Compound; Space group; System; Functional; Remark; Result
HfTa4C5; C2/m; -0.8% uniaxial strain along [010]; PBE; -; density of electronic states g(E) within roughly 0.2 eV on either side of the Fermi level 0.268 states/eV per atom
Sr3Ca3Au2ZnHg; Amm2; +2.4% biaxial strain in the (001) plane; PBE; doubtful; density of electronic states g(E) within roughly 0.2 eV on either side of the Fermi level 0.626 states/eV per atom
InGaO2; R3m; -; LDA; -; density of electronic states g(E) within roughly 0.2 eV on either side of the Fermi level 0.120 states/eV per atom
PrBi2O4Br; P4/mmm, No. 123; at the lattice parameters of PrBi2O4I; r²SCAN; -; "density of electronic states g(E) within roughly 0.2 eV on either side of the Fermi level 0.297 states/eV per atom; spin polarization ratio near the Fermi energy 91.83 %; maximum local spin moment 1.773 μB"
2H-NbS2; P63/mmc; -; LDA; -; density of electronic states g(E) within roughly 0.2 eV on either side of the Fermi level 0.923 states/eV per atom
HfSnS2Se2; -; sheet; PBEsol; -; density of electronic states g(E) within roughly 0.2 eV on either side of the Fermi level 0.177 states/eV per atom
Ba2ZrTaO6; P4/mmm, No. 123; under uniaxial strain of +1% in the [100] direction; PBE; -; "density of electronic states g(E) within roughly 0.2 eV on either side of the Fermi level 0.201 states/eV per atom; energy difference ΔE with respect to the unstrained lattice 1.091 meV per atom; uniaxial stress (tension positive) 2.525 GPa"
GaAlP2N4; Pmm2, No. 25; at the lattice parameters of GaAlB2N4; PBEsol+D3(BJ); -; density of electronic states g(E) within roughly 0.2 eV on either side of the Fermi level 0.260 states/eV per atom